According to transition-state theory on rev-vdW-DF2//r2SCAN+rVV10, the reaction Ru(EtCp)2 → C14H17Ru* + H* (by C-H scission; Ru(EtCp)2 = bis(ethylcyclopentadienyl)ruthenium) at a full inhibitor layer of C6H6 (bound by C6H6 → C6H6*; 2.5 per nm²) on clean (0001) surface of ruthenium (1.57 nm² cell, gas at 10 Pa) (remark: not checked against measurements; includes a rearrangement of the surface; the inhibitors move aside, over an unknown barrier; with estimated vibrations) has a Arrhenius activation energy of the reaction from the adsorbed state (250 °C) of 1.48 eV, a log10 of the rate constant of the reaction from the adsorbed state in s⁻¹ (250 °C) of -1.4, a log10 of the reverse rate constant in s⁻¹ (250 °C) of 6.9 and a log10 of the reaction probability per collision (250 °C) of -14.0.
According to transition-state theory on optB88-vdW//r2SCAN+rVV10, the reaction Ru(cymene)(chd) → RuC16H20* + H* + H* (in which further bonds part too; Ru(cymene)(chd) = (1,3-cyclohexadiene)(p-cymene)ruthenium) on clean (110) surface of tungsten (1.13 nm² cell, gas at 10 Pa) (remark: r2SCAN+rVV10 missed its lab check on sticking probabilities; crowded by its periodic images; from a constrained structure, not a true saddle; the adsorbed molecule has a nearly broken bond; with estimated vibrations) has a Arrhenius activation energy of the reaction from the adsorbed state (250 °C) of 0.79 eV and a log10 of the rate constant of the reaction from the adsorbed state in s⁻¹ (250 °C) of 6.1.
According to transition-state theory on rev-vdW-DF2//r2SCAN+rVV10, the reaction O-H* + Hf(NMe2)4 → O-Hf(NMe2)3* + HNMe2 (Hf(NMe2)4 = tetrakis(dimethylamido)hafnium) at a full inhibitor layer of hexamethyldisilazane (bound by SiMe3(NHSiMe3) + H* → SiC3H9* + SiC3H11N; 2.5 per nm²), less one molecule per cell, on amorphous HfO₂ surface with an OH density of 6.7 nm⁻² (1.19 nm² cell, gas at 10 Pa) (remark: not checked against measurements; from a constrained structure, not a true saddle; one patch of a glass that a learned potential made; the top may be a constrained point on the way into the layer; with estimated vibrations) has a Arrhenius activation energy of the reaction from the adsorbed state (250 °C) of 0.35 eV, a log10 of the rate constant of the reaction from the adsorbed state in s⁻¹ (250 °C) of 8.7 and a log10 of the reaction probability per collision (250 °C) of -4.3.
According to transition-state theory on r2SCAN+rVV10, the reaction Ru(PhEt)(Et-chd) → Ru(PhEt)* + Et-chd (Ru(PhEt)(Et-chd) = (1-ethyl-1,4-cyclohexadiene)(ethylbenzene)ruthenium) at a full inhibitor layer of acetic acid (bound by AcOH + NH2* → C2H3O2* + NH3; 4.3 per nm²), less one molecule per cell, on a-Si₃N₄ slab terminated by NH₂ (4.3 nm⁻²) and NH (4.3 nm⁻²) (1.16 nm² cell, gas at 10 Pa) (remark: not checked against measurements; crowded by its periodic images; from a constrained structure, not a true saddle; its edge-sharing tetrahedra may be unusually reactive; one patch of a glass that a learned potential made; the slab has a lower form; with estimated vibrations) has a Arrhenius activation energy of the reaction from the adsorbed state (250 °C) of 1.94 eV, a log10 of the prefactor of the reaction from the adsorbed state in s⁻¹ (250 °C) of 16.0 and a log10 of the rate constant of the reaction from the adsorbed state in s⁻¹ (250 °C) of -2.7.
At the transition-state theory on r2SCAN+rVV10 level, the reaction MoCl5 → MoCl4* + Cl* at a full inhibitor layer of imidazole (bound by imidazole → C3H3N2* + ½ H2; 5.9 per nm²) on bare Mo(110) (1.54 nm² cell, gas at 10 Pa) (remark: not checked against measurements; each molecule is taken to wait as the bound ion; the adsorbed precursor is ionized, so this holds only at about one per cell; with estimated vibrations) shows a Arrhenius activation energy of the reaction from the adsorbed state (400 °C) of 1.79 eV, a log10 of the prefactor of the reaction from the adsorbed state in s⁻¹ (400 °C) of 12.0, a log10 of the rate constant of the reaction from the adsorbed state in s⁻¹ (400 °C) of -1.4 and a log10 of the forward rate per site in s⁻¹, ignoring the reverse reaction (400 °C) of -1.4.
According to transition-state theory on rev-vdW-DF2//r2SCAN+rVV10, the reaction MoCl5 → MoCl5* (between the inhibitors) at a full inhibitor layer of aniline (bound by aniline → C6H6N* + ½ H2; 4.5 per nm²) on clean (100)-oriented TiN surface (1.78 nm² cell, gas at 10 Pa) (remark: not checked against measurements; from a constrained structure, not a true saddle; its electronic state is in doubt; the adsorbed precursor is ionized, so this holds only at about one per cell; the top may be a constrained point on the way into the layer; with estimated vibrations) has a Arrhenius activation energy of the reaction from the adsorbed state (400 °C) of 1.56 eV, a log10 of the rate constant of the reaction from the adsorbed state in s⁻¹ (400 °C) of 0.5 and a log10 of the forward rate per site in s⁻¹, ignoring the reverse reaction (400 °C) of -6.2.
At the transition-state theory on optB88-vdW//r2SCAN+rVV10 level, the reaction O-H* + Ru(EtCp)2 → O-Ru(EtCp)* + EtCpH (Ru(EtCp)2 = bis(ethylcyclopentadienyl)ruthenium) at a full inhibitor layer of 1,2,4-triazole (bound by triazole + OH* → C2H2N3* + H2O; 3.4 per nm²), less one molecule per cell, on amorphous SiO2 with 4.1 OH per nm² (1.45 nm² cell, gas at 10 Pa) (remark: not checked against measurements; one patch of a glass that a learned potential made; the slab has a lower form; with estimated vibrations) shows a Arrhenius activation energy of the reaction from the adsorbed state (250 °C) of 2.01 eV, a log10 of the rate constant of the reaction from the adsorbed state in s⁻¹ (250 °C) of -8.3, a log10 of the reverse rate constant in s⁻¹ (250 °C) of 4.5, a Arrhenius activation energy of desorption of the gaseous product (250 °C) of 1.37 eV, a log10 of the rate constant of desorption of the gaseous product in s⁻¹ (250 °C) of 4.6 and a log10 of the reaction probability per collision (250 °C) of -16.6.
At the transition-state theory on rev-vdW-DF2//r2SCAN+rVV10 level, the reaction CoCp2 → C10H9Co* + H* (by C-H scission; CoCp2 = bis(cyclopentadienyl)cobalt) on clean (111) surface of copper (0.88 nm² cell, gas at 10 Pa) (remark: this method missed its lab check on sticking probabilities) shows a Arrhenius activation energy of the reaction from the adsorbed state (250 °C) of 0.92 eV, a log10 of the rate constant of the reaction from the adsorbed state in s⁻¹ (250 °C) of 2.9, a log10 of the reverse rate constant in s⁻¹ (250 °C) of 5.6 and a log10 of the reaction probability per collision (250 °C) of -4.9.
According to transition-state theory on ωB97M-V//r2SCAN+rVV10, the reaction PH2(tBu) → PH(tBu)* + H* (opening one of the surface's Si-Si bonds; PH2(tBu) = (tert-butyl)phosphine) on Si(110) surface with each topmost Si atom capped by one hydrogen atom (1.25 nm² cell, gas at 10 Pa) (remark: r2SCAN+rVV10 missed its lab check on sticking probabilities) has a Arrhenius activation energy of the reaction from the adsorbed state (250 °C) of 1.84 eV, a log10 of the rate constant of the reaction from the adsorbed state in s⁻¹ (250 °C) of -6.0, a log10 of the reverse rate constant in s⁻¹ (250 °C) of -1.3 and a log10 of the forward rate per site in s⁻¹, ignoring the reverse reaction (250 °C) of -14.9.
According to transition-state theory on HSE06-D3(BJ)//r2SCAN+rVV10, the reaction O-H* + Ru(dmpd)2 → O-Ru(dmpd)* + Hdmpd (Ru(dmpd)2 = bis(2,4-dimethylpentadienyl)ruthenium) on hydroxylated ZrO₂(1̄11) in the monoclinic phase, with 4.5 bridging OH/nm² (1.33 nm² cell, gas at 10 Pa) (remark: r2SCAN+rVV10 missed its lab check on sticking probabilities) has a Arrhenius activation energy of the reaction from the adsorbed state (250 °C) of 1.53 eV, a log10 of the rate constant of the reaction from the adsorbed state in s⁻¹ (250 °C) of -2.5, a log10 of the reverse rate constant in s⁻¹ (250 °C) of 4.7 and a log10 of the reaction probability per collision (250 °C) of -8.5.
According to transition-state theory on r2SCAN+rVV10, the reaction O-H* + MoCl5 → O-MoCl4* + HCl at a full inhibitor layer of bis(dimethylamino)dimethylsilane (bound by SiMe2(NMe2)2 + H* → SiC4H12N* + C2H7N; 1.8 per nm²) on amorphous Al₂O₃ surface with an OH density of 7.2 nm⁻² (1.11 nm² cell, gas at 10 Pa) (remark: not checked against measurements; from a constrained structure, not a true saddle; one patch of a glass that a learned potential made; the slab has a lower form; the top may be a constrained point on the way into the layer; with estimated vibrations) has a Arrhenius activation energy of the reaction from the adsorbed state (400 °C) of 0.27 eV, a log10 of the prefactor of the reaction from the adsorbed state in s⁻¹ (400 °C) of 12.2, a log10 of the rate constant of the reaction from the adsorbed state in s⁻¹ (400 °C) of 10.2, a log10 of the reverse rate constant in s⁻¹ (400 °C) of 9.4 and a log10 of the reaction probability per collision (400 °C) of -2.4.
At the transition-state theory on HSE06-D3(BJ)//r2SCAN+rVV10 level, the reaction [C2H3O2]* + Hf(NMe2)4 → NMe2* + [C2H3O2]Hf(NMe2)3* (Hf(NMe2)4 = tetrakis(dimethylamido)hafnium) at a full inhibitor layer of acetic acid (bound by AcOH + OH* → C2H3O2* + H2O; 4.1 per nm²) on a-MoO₃ with 4.1 OH/nm² (Mo native oxide model) (1.46 nm² cell, gas at 10 Pa) (remark: not checked against measurements; a lower path may exist; from a constrained structure, not a true saddle; includes a rearrangement of the surface; one patch of a glass that a learned potential made; the reference layer relaxed to a lower form; with estimated vibrations) shows a Arrhenius activation energy of the reaction from the adsorbed state (250 °C) of 0.92 eV and a log10 of the rate constant of the reaction from the adsorbed state in s⁻¹ (250 °C) of 3.8.
According to transition-state theory on rev-vdW-DF2//r2SCAN+rVV10, the reaction MoF6 → MoF5* + F* on wurtzite CoO(0001) with 5.7 bridging OH per nm² (a model of native cobalt oxide) (1.40 nm² cell, gas at 10 Pa) (remark: this method missed its lab check on sticking probabilities; a higher saddle may lie on the way; a lower path may exist; includes a rearrangement of the surface; other bonds change too; the saddle may be that of another motion; this method nearly closes the oxide's gap) has a Arrhenius activation energy of the reaction from the adsorbed state (250 °C) of 0.26 eV and a log10 of the rate constant of the reaction from the adsorbed state in s⁻¹ (250 °C) of 10.6.
At the transition-state theory on optB88-vdW//r2SCAN+rVV10 level, the reaction Mo(CO)5* + H2 → Mo(CO)5(H2) (which leaves the surface) on a-TiO₂ slab with 4.1 OH per nm² following Mo(CO)₆ → Mo(CO)₅(ads) + CO(g) (1.46 nm² cell, gas at 10 Pa) (remark: not checked against measurements; one patch of a glass that a learned potential made) shows a Arrhenius activation energy of the reaction from the adsorbed state (250 °C) of 0.72 eV, a log10 of the rate constant of the reaction from the adsorbed state in s⁻¹ (250 °C) of 4.5, a log10 of the reverse rate constant in s⁻¹ (250 °C) of 8.5, a Arrhenius activation energy of desorption of the gaseous product (250 °C) of 0.68 eV, a log10 of the rate constant of desorption of the gaseous product in s⁻¹ (250 °C) of 11.4 and a log10 of the reaction probability per collision (250 °C) of -8.0.
At the transition-state theory on rev-vdW-DF2//r2SCAN+rVV10 level, the reaction C6H11O* + H2O → C6H12O + OH* at a full inhibitor layer of 3-hexyne (bound by hexyne + H* → C6H11*; 2.8 per nm²) on Cu2O(100) with 5.6 bridging OH per nm² (a model of copper's native oxide) (1.43 nm² cell, gas at 10 Pa) (remark: r2SCAN+rVV10 missed its lab check on layers' densities and losses; the adsorbed and transition states count from slightly different forms of the surface; the reference surface relaxed to a lower form) shows a Arrhenius activation energy of the reaction from the adsorbed state (250 °C) of 0.86 eV and a log10 of the rate constant of the reaction from the adsorbed state in s⁻¹ (250 °C) of 3.7.